Simulation summary

formula & space group & system & method & result \\
\hline
Al$_2$TeSe$_2$ & Cc & - & r2SCAN meta-GGA & bulk modulus B 31 GPa \\
BaC2O2N4·3H2O & Pnma & (101) surface & r2SCAN+rVV10 & E$_{vac}$ − E$_{VBM}$ 7.10 eV \\
Mg15TaSi16O48 & Cm & (010) surface & r2SCAN meta-GGA & surface energy γ 0.51 J m-2 \\
Hf$_9$Mo$_4$B(20$\bar{2}$1) surface & P6$_3$/mmc & - & r2SCAN meta-GGA & surface energy γ 2.37 J m-2 \\
PdTe2 & P-3m1 & (0001) surface & r2SCAN meta-GGA & r2SCAN energy change on adsorption of H$_2$S without dissociation -0.08 eV \\
SrMgO2 & P3121 & (01-11) surface & r2SCAN meta-GGA & surface energy γ 1.28 J m-2 \\
Cd$_2$ZnSe$_3$ & Imm2 & neutral Zn vacancy defect & r2SCAN+rVV10 & vacancy-induced change in total magnetic moment 0.00 μB \\
Sr3Fe2TeO9 & C2/m & - & r2SCAN meta-GGA & max. atomic moment 3.70 μB; μ_0M_s 0.00 T; E(lowest non-FM order) − E(FM) -317 meV per magnetic atom \\